Calculated properties

a mean-field microkinetic model on optB88-vdW//rev-vdW-DF2 (worse than guessing on published processes) gives thermal PtSi ALD on PtSi(011) (Si termination, b < a < c) with Pt(PF3)4 as the precursor and Si2Cl6 followed by H2 as co-reactants (doses: 10 Pa for 2 s then 100 Pa for 10 s then 100 Pa for 10 s, with 5 s purges) (remark: this model missed its lab check; growth from the precursor alone may be false; saturation is unsure, as dense layers rebuild the surface; self-limited growth, off the film's composition, with solid Pt5P2 favoured; not yet steady) a net Pt growth per cycle at 200 °C of 0.28 atoms/nm² and a net Si growth per cycle at 200 °C of 0.00 atoms/nm².